Computed values

| formula | symmetry | system | method | remark | result |
|---|---|---|---|---|---|
| Si vacancy near the SiO2/4H-SiC(1-100) interface | - | 5.6 Å into the 4H-SiC from interface 2, at a site bonded to 4 C | hybrid DFT (HSE06) | one site in one model; shallow levels aren't counted; the defect moves or rebonds away from this site | stable charge state at the VBM of 4H-SiC 2 e; thermodynamically stable charge state with the Fermi level at the 4H-SiC CBM -3 e |
| In2O3 (amorphous) | - | In atom (bonded to 6 O at 2.02 to 2.49 Å), defect-free, quenched sample 6 | r²SCAN with semicore states | such values missed their lab check, which had only other elements; a learned potential made the glass | nuclear quadrupole interaction constant C_Q(¹¹⁵In) -326 MHz |
| short-circuited ZrN(111)/Hf0.5Zr0.5O2(001)/ZrN(111) capacitor with a polar Pca2_1 film and N-terminated electrodes | - | 8 cation planes thick, ordered alloy, rock-salt ZrN strained to fit the film, abrupt single-domain model, polarization counted from cubic fluorite | r²SCAN+rVV10 | not checked against measurements | principal strain ε_min of the electrode constrained to the film lattice (negative if compressive) -6.7 %; major principal strain imposed on the electrode to fit the film (positive in tension) -6.4 % |
| clean Mo(110) surface | - | C atom (in C14H20HfO; bonded to 3 C, and to Mo of the surface) of reacted Hf(MeCp)2Me(OMe) (rearranged), coverage 0.65 per nm² | r²SCAN ΔSCF on r²SCAN+rVV10 geometries | not checked against measurements; other products may be lower | core-level C 1s binding-energy shift (relative to C bonded to 3 C and Hf in gaseous Hf(MeCp)2Me(OMe), after adding the adsorbate-free surface's work function) -1.43 eV; initial-state part of the C 1s shift (relative to C bonded to 3 C and Hf in gaseous Hf(MeCp)2Me(OMe), after adding the adsorbate-free surface's work function) 1.29 eV; final-state (screening) part of the C 1s shift (relative to C bonded to 3 C and Hf in gaseous Hf(MeCp)2Me(OMe), after adding the adsorbate-free surface's work function) -2.72 eV |
| InGaZnO4 | P2/m | N on O's site next to Sn on Ga's site, with its cations ordered, on the O site with 2 Ga + 2 Zn neighbours at a mean 2.03 Å, net spin 1 μB at charge +3 and 0 μB at charge +2 | DFT (r2SCAN) | one charge is never the lowest (negative U); the pair isn't bound at some charges; one charge would lose its carrier to a band; such barriers missed their lab check, and real ones can be far lower | classical electron capture barrier at charge +3 from the configuration coordinate diagram 0.18 eV; height of the crossing point above the initial-state minimum in the configuration coordinate diagram, hole capture at q = +2 0.48 eV |
| diffusive transport of boron in the bulk of ruthenium | - | - | RPBE | the same calculation in r2SCAN missed its lab check | hopping barrier of interstitial B 1.67 eV |
| a shorted capacitor of polar (Pca21) Hf0.5Zr0.5O2 (111) between Ru(0001) electrodes | - | 6 cation planes thick, ordered alloy, hcp Ru strained to fit the film, abrupt single-domain model, polarization counted from cubic fluorite, with Sr in place of all the outermost cations and 1 O removed for each outermost cation at its top interface, polarized toward the top interface | RPBE on r²SCAN+rVV10 geometries | the same calculation in HSE06 missed its lab check; rough, as the potential in the film isn't linear | EC − EF at the interface that the polarisation points away from 1.47 eV; electron barrier Φe at the interface with positive bound polarization charge 2.51 eV; hole barrier height for polarization directed away from the interface 2.74 eV; p-type Schottky barrier with polarisation pointing towards the interface 1.70 eV |
| NH2/NH-terminated β-Si3N4(10-10) (4.5 NH2 nm⁻², 4.5 NH nm⁻²) | - | band of the symmetric N-H stretch of hydrogen-bonded NH2 bonded to Si (one mode per cell) at the reacting site after the step N-H* + SiMe3(NMe2) → N-SiMe3* + HNMe2, 1.3 nm² cell | HSE06-D3(BJ) | not checked against measurements; the product may have lower forms | infrared intensity per cell for polarization perpendicular to the surface 5.1 km/mol |
| MnP-type NiSi (011) twin boundary with Cu in place of Si | - | 3.01 solute atoms per nm² | PBEsol + Landauer transport | the same calculation in r2SCAN missed its lab check on pure metals' clean boundaries; the solute hardly binds there; the solute's site lies off the boundary plane; may not be converged | solute contribution to the specific grain boundary resistance 0.54 fΩ m²; RA product 2.32 fΩ m²; electron reflection coefficient R (mean) 56.9 %; Landauer conductance per unit area 0.2456 ×10¹⁵ S/m² |
| In-Ga-Zn oxide (amorphous, 3:1:1 metal atomic ratio) | - | O atom (bonded to 2 In and 2 Zn; 2.97 Å from the defect) at an O vacancy with one H 2.2 Å away (charge -1; as H on metal; the missing O was bonded to 2 In and 1 Zn; the metals nearest to the vacant site are In at 1.6 Å, Zn at 1.7 Å, In at 2.4 Å, Ga at 3.3 Å and In at 3.5 Å) | DFT (r2SCAN) | such values missed their lab check; a learned potential made the glass; it may ionize in a larger cell; metals trap two of the electrons, and in HSE06 such forms are almost never as stable as charge +1 | oxygen-17 quadrupolar coupling C_Q 2.65 MHz; electric field gradient asymmetry parameter 0.79 |
| 2H-MoSe2 | - | Sr_Mo | hybrid DFT (HSE06) | a further charge may be stable | upper limit of the stable charge-state range 0.00 e |
| orthorhombic Pca2_1 ZrO2:Mg (3.12% of cation sites) with compensating vacancies on 1.56% and additional uncompensated vacancies on 3.12% of the O sites | - | stress-free, one quasi-random Zr31MgO61 cell | DFT (LDA) | not checked against measurements | a lattice parameter 5.181 Å; lattice constant b 5.013 Å; lattice constant c 5.032 Å |